InGaZnO4 in the amorphous phase, O atom (neighbours Zn at 1.97 Å (which has 4 O), Ga at 1.99 Å (5 O), In at 2.13 Å (5 O), Zn at 2.16 Å (5 O)), quenched sample no. 2, free of defects, convolved with a 1 eV broadening function, energies calibrated on the observed peak of ZnO
functional: LAK with a full core hole on r2SCAN geometries
remark: such values missed their lab check; a learned potential made the glass
oxygen K-edge XAS onset (0.25 Mb cross-section threshold): 531.69 eV
centroid energy of the O K-edge absorption spectrum between 528 and 548 eV: 538.45 eV
energy position of peak 1 of 4 in the O K-edge X-ray absorption near-edge structure: 533.1 eV
hν at the 2nd of 4 O K-edge absorption maxima: 535.6 eV
position of the 3rd of 4 oxygen K-edge X-ray absorption peaks: 537.6 eV
O K-edge XAS peak position (4th of 4 peaks): 540.3 eV

diamond cubic Si (Fd-3m), Mn on Si's site, charge 0, spin 3/2, about C3v symmetry, nucleus: Si with 4 Si at 2.35 to 2.37 Å, 3.84 Å from the atom with the most spin, mean of 6 alike
functional: DFT-HSE06
remark: may be spin-contaminated; the isotropic part lacks core polarization
²⁹Si principal hyperfine coupling constant (smallest in magnitude): -2.04 MHz
intermediate-magnitude principal value of the ²⁹Si hyperfine tensor: -3.41 MHz
largest-magnitude principal value of the ²⁹Si hyperfine tensor: -3.82 MHz